Simulation summary

crystal	space group	system	functional	result
HfZr$_5$C$_6$	C2/m	(100) in-plane biaxial strain of +0.75%	PBEsol	average DOS within approximately ±0.4 eV of the Fermi level 0.161 states/eV per atom; ΔE vs. the undeformed cell 1.950 meV per atom; mean in-plane normal stress in the tension-positive convention 3.692 GPa
Ba$_3$SrAu$_2$O	P1	-	optB88-vdW	average DOS within approximately ±0.4 eV of the Fermi level 0.679 states/eV per atom